AgZn2BO4 (#31) by hybrid DFT (HSE06) -> theoretical least direct gap 3.09 eV, density 6.15 g/cm³